Simulation summary

We ran GGA-PBEsol on SrS₃ (strontium trisulfide) (space group Aea2, #41) (-1.2% biaxial strain in the (001) plane) (remark: doubtful: two programs disagree under PBEsol) and found that its mean electron mass is 0.66 electron masses.

When TiVCr₂N₄ (space group Pmm2, #25) is calculated with PET-OMat-S (machine-learned potential), the lowest optical phonon at the zone centre (negative if imaginary) is -161.4 cm⁻¹.